formula; space group; theory; mean nearest-neighbour distance of As [Å]; mean nearest-neighbour distance of Sb [Å]
As1 O2 S4 Sb3; No. 8; rVV10; 1.778; 2.296